Calculated properties

We ran DFT-r2SCAN on monoclinic WZr2C3 in C2/m (remark: with spin-orbit coupling) and found that its energy above competing phases is 82 meV/atom.
When rhombohedral PbHfO3 (lead hafnium oxide) in R-3c is calculated with r²SCAN+U (remark: with spin-orbit coupling), the energy above competing phases is 49 meV/atom.
We ran DFT-r2SCAN on triclinic Co47FeSi23B in P1 and found that its energy above competing phases is 27 meV/atom and its states at Fermi level is 0.47 per eV per atom.
When Sb2TeSe3 in P21/m is calculated with r²SCAN+rVV10, the energy above competing phases is 47 meV/atom.
We ran DFT-r2SCAN on monoclinic Al3BeLiSi33C36 in Cm and found that its energy above competing phases is 42 meV/atom.
When triclinic Al3Be12Mg12Si22P47 in P1 is calculated with LAK, the energy above competing phases is 98 meV/atom.
We ran DFT-r2SCAN on Ag2Au3Sc5O10 in C2/m and found that its energy above competing phases is 5 meV/atom.
We ran r²SCAN+U+rVV10 on trigonal Re2MnNi4As4TeO26 in P3 and found that its energy above competing phases is 21 meV/atom.
When cubic Al16Zn7PbO32 in P-43m is calculated with DFT-r2SCAN (remark: with spin-orbit coupling), the energy above competing phases is 51 meV/atom.
When tetragonal Al4W24BaB24As2 in P-42m is calculated with DFT-r2SCAN, the energy above competing phases is 43 meV/atom and the states at Fermi level is 0.28 per eV per atom.
When trigonal MnSiTe3 in P-31m is calculated with DFT-r2SCAN, the energy above competing phases is 7 meV/atom and the states at Fermi level is 0.45 per eV per atom.
We ran DFT-r2SCAN on monoclinic Ru2CuI6 in Cm (remark: with spin-orbit coupling) and found that its energy above competing phases is 44 meV/atom.
We ran DFT-r2SCAN on tetragonal BiAg2O4 in I41/a and found that its energy above competing phases is 9 meV/atom.
We ran r²SCAN+rVV10 on triclinic PtKCsTe2Se in P-1 (remark: with spin-orbit coupling) and found that its energy above competing phases is 62 meV/atom.
When Co6Ni5Te2 in P4mm is calculated with DFT-r2SCAN (remark: with spin-orbit coupling), the energy above competing phases is 72 meV/atom.
We ran r²SCAN+rVV10 on triclinic CrBi30GdSe40S8 in P1 and found that its energy above competing phases is 103 meV/atom.